Simulation summary

We ran r²SCAN on an O atom (bonded to 3 Ga; 2.84 Å from the defect) at interstitial H (charge -1; as H on metal; nearest metals Ga at 1.6 Å, Zn at 1.7 Å, In at 3.3 Å, Ga at 3.4 Å and In at 3.4 Å) in low-density amorphous InGaZnO$_4$ (5.24 g/cm³) (remark: not checked against measurements; a learned potential made the glass; usually not the lowest form at this charge; without the cell's charged background, about 0.2 eV higher per unit of positive charge; with the core hole its sign may differ) and found that its initial-state ΔBE(O 1s) vs. the O mean in the defect-free film is 0.45 eV and its ΔE$_B$(O 1s, initial state) with respect to the same site in the defect-free cell is -0.18 eV.